Calculated properties

PtSi4 in Ccce by HSE12s => average DOS within approximately ±0.2 eV of the Fermi level 0.061 states/eV per atom
NbTa3C5 in Cm by GGA-PBEsol => average DOS within approximately ±0.2 eV of the Fermi level 0.396 states/eV per atom
NiGe in C2/m, (001)-plane biaxial strain: +1.5%, cell clamped out of plane by HSE => average DOS within approximately ±0.2 eV of the Fermi level 0.249 states/eV per atom, total energy per atom referenced to zero strain 6.340 meV per atom, half-trace of the in-plane stress tensor (compression negative) 4.987 GPa
Ga2Ti5C3 in R-3m by GGA-PBEsol => average DOS within approximately ±0.2 eV of the Fermi level 0.324 states/eV per atom
U2N2Te in I4/mmm, [100]–[001] shear strain: +1.8% by GGA-PBEsol => average DOS within approximately ±0.2 eV of the Fermi level 1.451 states/eV per atom, spin polarization around the Fermi energy 97.96 %, largest local spin magnetic moment μ_spin 1.461 μB, total energy per atom referenced to zero strain 0.698 meV per atom, shearing stress 0.684 GPa
TiTaNiCu2 in P4/nmm, -1.2% biaxial strain in the (110) plane by r²SCAN => average DOS within approximately ±0.2 eV of the Fermi level 0.468 states/eV per atom, total energy per atom referenced to zero strain 4.989 meV per atom, half-trace of the in-plane stress tensor (compression negative) -4.414 GPa
AlFeBi2O6 in P4/mmm by LDA => average DOS within approximately ±0.2 eV of the Fermi level 0.415 states/eV per atom, spin polarization around the Fermi energy -75.59 %, largest local spin magnetic moment μ_spin 1.583 μB
Cu7Ni in I4/mmm by LAK => average DOS within approximately ±0.2 eV of the Fermi level 0.361 states/eV per atom
Al6AgRhRu2 in Amm2 by LDA => average DOS within approximately ±0.2 eV of the Fermi level 0.307 states/eV per atom
ZnAl5Y4 in Amm2, +1% uniaxial deformation along [100], cell otherwise fixed by GGA-PBEsol => average DOS within approximately ±0.2 eV of the Fermi level 0.796 states/eV per atom, total energy per atom referenced to zero strain 1.031 meV per atom, axial stress under uniaxial loading (tensile positive) 1.519 GPa
PtS2F2 in C2/m, P = 4.5 GPa by N12-SX => average DOS within approximately ±0.2 eV of the Fermi level 0.259 states/eV per atom
Ni3AuAl2 in P6/mmm, on the lattice of Ni3AuIn2 by r²SCAN (remark: doubtful) => average DOS within approximately ±0.2 eV of the Fermi level 0.748 states/eV per atom, largest local spin magnetic moment μ_spin 0.202 μB
AgAu in I41/amd, Fddd symmetry before relaxation by HSE => average DOS within approximately ±0.2 eV of the Fermi level 0.233 states/eV per atom, ⟨vF⟩ 14.23 10⁵ m/s, energy per atom referenced to the I41/amd structure 0.040 meV per atom
ZnTiLa2As2O2 in P-4m2, -0.75% [100] uniaxial strain by LDA => average DOS within approximately ±0.2 eV of the Fermi level 0.539 states/eV per atom
WHfSi in P-62m by r²SCAN+rVV10 => average DOS within approximately ±0.2 eV of the Fermi level 0.910 states/eV per atom
Rh2Pd7 in Fmmm by LDA => average DOS within approximately ±0.2 eV of the Fermi level 2.164 states/eV per atom
SnPb2C2 in Imm2 by rev-vdW-DF2 => average DOS within approximately ±0.2 eV of the Fermi level 0.391 states/eV per atom
In2B2As3Sb in Fmm2 by PBEsol+D3(BJ) => average DOS within approximately ±0.2 eV of the Fermi level 0.081 states/eV per atom
Ga2CuIr2CrTi2 in P-4m2, +1.5% [100] uniaxial strain by GGA-PBEsol => average DOS within approximately ±0.2 eV of the Fermi level 0.517 states/eV per atom, spin polarization around the Fermi energy -41.40 %, largest local spin magnetic moment μ_spin 1.352 μB, total energy per atom referenced to zero strain 1.832 meV per atom, axial stress under uniaxial loading (tensile positive) 3.134 GPa
NiCoRe6 in P-6m2, lattice parameters set to Cu6CoNi values by LDA => average DOS within approximately ±0.2 eV of the Fermi level 0.701 states/eV per atom
SrNi2O6 in P-31m, on the lattice of SrPt2O6 by GGA-PBEsol => average DOS within approximately ±0.2 eV of the Fermi level 0.866 states/eV per atom, spin polarization around the Fermi energy -93.45 %, G_VRH 31.02 GPa, aggregate Young's modulus Y (VRH) 76.07 GPa, elastic stiffness c11 115.0 GPa, elastic stiffness c12 30.18 GPa
Al4RuRh2 in R3m by r²SCAN (remark: doubtful: the average over energy may be far from the value at the Fermi level itself, and can even change the other way) => average DOS within approximately ±0.2 eV of the Fermi level 0.600 states/eV per atom
TiZrW2C4 in P2/m by r²SCAN+SOC => average DOS within approximately ±0.2 eV of the Fermi level 0.285 states/eV per atom
Al3Ni3PtCo in P4mm by GGA-PBEsol => average DOS within approximately ±0.2 eV of the Fermi level 0.639 states/eV per atom, G_VRH 71.13 GPa, aggregate Young's modulus Y (VRH) 190.6 GPa, elastic stiffness c11 243.8 GPa, elastic stiffness c12 163.2 GPa, elastic stiffness c13 186.3 GPa